Simulation summary

According to rev-vdW-DF2, an ordered monolayer of the phosphonic acid C6H7O3P (R-PO(OH)2 → RPO3H* + ½ H2, R = phenyl) on unmodified aluminum (111) (remark: this kind of calculation missed its lab check) has an energetically most favorable coverage on a per-molecule basis (out of 3.63, 4.15 and 4.84) of 3.63 molecules/nm².
According to r2SCAN+rVV10 on rev-vdW-DF2 geometries, an ordered monolayer of the alcohol C10H5F17O (R-OH → RO* + ½ H2, R = 1H,1H,2H,2H-perfluorodecyl) on unmodified tungsten (110) (remark: this kind of calculation missed its lab check) has an energetically most favorable coverage on a per-molecule basis (out of 2.36, 2.83 and 3.54) of 2.83 molecules/nm².
According to BEEF-vdW on rev-vdW-DF2 geometries, an ordered monolayer of the phosphonic acid C11H25O3P (R-PO(OH)2 → RPO3H* + H*, R = undecyl, H* on a surface anion) on bare wurtzite ZnO(10-10) (remark: this kind of calculation missed its lab check; at one density or more, a proton has passed between the heads, so the equation gives their average form; at one density or more, protons moved, so the layer isn't quite the equation's product) has an energetically most favorable coverage on a per-molecule basis (out of 2.39, 2.98 and 3.98) of 2.39 molecules/nm².
According to r2SCAN+rVV10 on rev-vdW-DF2 geometries, an ordered monolayer of the thiol C4H10S (R-SH → RS* + ½ H2, R = butyl) on unmodified copper (110) (remark: this kind of calculation missed its lab check; without the metal adatoms that real thiolates bind) has an energetically most favorable coverage on a per-molecule basis (out of 3.72, 4.46 and 5.58) of 4.46 molecules/nm².